{"formula": "(110)-oriented InPd₂Zr₃ surface", "sg": "P4/mmm, #123", "case": "slab thickness = 6.6 Å", "xc": "r2SCAN", "work function [eV]": 3.77}
{"formula": "(110)-oriented Al₄NiPtRu₂ surface", "sg": "P4/mmm, #123", "case": "slab thickness = 6.4 Å", "xc": "vdW-DF3-opt1", "work function [eV]": 5.00}
{"formula": "Nb3Se4", "sg": "P63/m", "case": "(0001) surface, 6.9 Å film", "xc": "MS0", "work function [eV]": 4.47}
{"formula": "(101̄0)-oriented In₃FeSc₃Ge₂ surface", "sg": "P6̄2m, #189", "case": "slab thickness = 6.1 Å", "xc": "LDA", "work function [eV]": 3.94}
{"formula": "(100)-oriented Zn₃Sr surface", "sg": "C2/m, #12", "case": "slab thickness = 10.6 Å", "xc": "BEEF-vdW", "work function [eV]": 3.12}
{"formula": "TiW4", "sg": "I4/m", "case": "(110) surface, 10.0 Å film", "xc": "mBEEF", "work function [eV]": 4.09}
{"formula": "ScZr2Rh4Zn", "sg": "R-3m", "case": "(11-20) surface, 6.7 Å film", "xc": "HSE06", "work function [eV]": 4.12}
{"formula": "CuFeSb", "sg": "R3m", "case": "(11-20) surface, 8.1 Å film", "xc": "SOGGA", "work function [eV]": 4.43}
{"formula": "Nb5In", "sg": "P4/mmm", "case": "(110) surface, 9.6 Å film", "xc": "r2SCAN+rVV10", "work function [eV]": 4.68}
{"formula": "(110)-oriented InRh₂Fe surface", "sg": "Fm3̄m, #225", "case": "slab thickness = 8.7 Å", "xc": "PBEsol", "work function [eV]": 4.62}
{"formula": "Co6Ga5Al", "sg": "Cmmm", "case": "(010) surface, 12.0 Å film", "xc": "HSE06", "work function [eV]": 4.77}
{"formula": "(111)-oriented In₂Ni₆C surface", "sg": "Fm3̄m, #225", "case": "slab thickness = 13.0 Å", "xc": "HSE06", "work function [eV]": 4.80}